DFT results

- Si(111) surface covered with adsorbed hydrogen, neutral N atom on Si's site, lateral cell area of 1.15 nm²: HSE06-D3(BJ)//r2SCAN+rVV10 (remark: r2SCAN+rVV10 missed its lab check) surface segregation energy from layer 8 with the site's H removed to ½ H2 in the gas phase (negative if favorable) -0.93 eV